Computed values

PBEsol on HSE06 geometries predicts that Os on Si's site in α-quartz SiO2 [P3221] (charge -1, spin 3/2, about C2 symmetry, nucleus: Si with 4 O at 1.60 to 1.63 Å, 3.01 Å from the atom with the most spin, mean of 2 alike) has a Voronoi atomic spin population ρ of 0.008 electrons. r2SCAN ΔSCF gives a substitutional lutetium impurity at the hafnium site in monoclinic hafnium(IV) oxide [P21/c] (charge -1, atom: Hf with 7 O at 2.03 to 2.25 Å, 3.3 Å from the defect) (remark: such values missed their lab check, which had only other elements; the frozen core may make Hf's shifts 10 to 20% too large) a ΔEB(Hf 4f) relative to the perfect crystal of -0.30 eV, a Hf 4f BE shift due to initial-state effects, relative to the perfect lattice of -0.30 eV and a final-state contribution to the Hf 4f core-level shift relative to the perfect crystal of 0.00 eV.